## ordered Mg0.5Zn0.5O (space group P3m1, no. 156), neutral Cu interstitial defect, 36 atoms per supercell, pure elements as reference
DFT-PBEsol results
formation energy: 3.9 eV

## Hg3Li (space group P63/mmc, no. 194), neutral H interstitial defect, biaxially strained by +1.2% in the (0001) plane, supercell of 24 atoms, mercury-rich
DFT-PBEsol results
formation energy: 1.2 eV

## Al2CuNiPt (space group P3m1, no. 156), neutral missing Pt atom, 30 atoms per supercell, pure elements as reference
AM05 results
remark: doubtful: it includes the strain energy of another functional's geometry
formation energy: 2.5 eV

## Ti2HfN3 (space group P-3m1, no. 164), neutral missing Hf atom, 24 atoms per supercell, pure elements as reference
PET-OMat-S (machine-learned potential) results
formation energy: 2.6 eV